Computed values

1. monoclinic AuGa2AlSb4 (space group C2/m): MACE-MPA-0 (machine-learned potential) formation energy per atom 0.03 eV/atom
2. hexagonal LiSr2CuBi2 (space group P-6m2): HSE (remark: doubtful: it includes the strain energy of another functional's geometry) formation energy per atom -0.82 eV/atom
3. orthorhombic V5Ru (space group Cmmm): optB88-vdW (remark: doubtful: it includes the strain energy of another functional's geometry) formation energy per atom -0.23 eV/atom
4. trigonal Hf2SnVSe8 (space group P3m1): r²SCAN+rVV10 formation energy per atom -1.06 eV/atom
5. IrAgCuGa (space group F-43m): HSE formation energy per atom -0.09 eV/atom
6. tetragonal ordered Pt3In0.5Al0.5 (space group P4/mmm): SevenNet-0 (machine-learned potential) formation energy per atom -0.54 eV/atom
7. tetragonal CdSnS2 (space group P4/mmm): GGA-PBEsol formation energy per atom -0.49 eV/atom
8. rhombohedral TiVC (space group R-3m): HSE formation energy per atom -0.64 eV/atom
9. orthorhombic KNa2AuSe2 (space group Pnnm): r²SCAN formation energy per atom -1.03 eV/atom
10. orthorhombic Al2TaNbO8 (space group Imm2): GGA-PBEsol formation energy per atom -2.90 eV/atom
11. MgCuN (space group P42/mmc): MACE-MPA-0 (machine-learned potential) formation energy per atom -0.30 eV/atom
12. KNbS3 (space group Amm2): GGA-PBEsol formation energy per atom -1.02 eV/atom
13. rhombohedral V2CGe (space group R-3m): DFT-LDA formation energy per atom -0.48 eV/atom
14. YAu2Al3 (space group P6/mmm): PET-OMAD-S (machine-learned potential) formation energy per atom -0.63 eV/atom
15. tetragonal Ba4MgAl (space group P4/mmm): r²SCAN formation energy per atom -0.08 eV/atom
16. monoclinic BaCa2Pb3S6 (space group C2/m): PET-MAD-S 1.6+D3(BJ) (machine-learned potential) formation energy per atom -1.63 eV/atom
17. tetragonal MnNi5Sn2N2 (space group I4/mmm): SevenNet-l3i5 (machine-learned potential) formation energy per atom -0.09 eV/atom
18. cubic TiMo2Al (space group F-43m): RPA@r²SCAN formation energy per atom -0.18 eV/atom
19. tetragonal TiTaCo2Ge2 (space group P4mm): r²SCAN formation energy per atom -0.44 eV/atom
20. tetragonal Mg4AuTl (space group I422): HSE formation energy per atom -0.16 eV/atom
21. cubic CuInSn (space group F-43m): r²SCAN formation energy per atom -0.01 eV/atom
22. tetragonal Zr6Ti4CuAg (space group I4/mmm): r²SCAN+rVV10 formation energy per atom 0.01 eV/atom
23. triclinic MgCd4Se4S (space group P1): r²SCAN+D4 (remark: doubtful: it includes the strain energy of another functional's geometry) formation energy per atom -0.91 eV/atom
24. tetragonal Ca4AlAs (space group P4/mmm): GGA-PBEsol formation energy per atom -0.51 eV/atom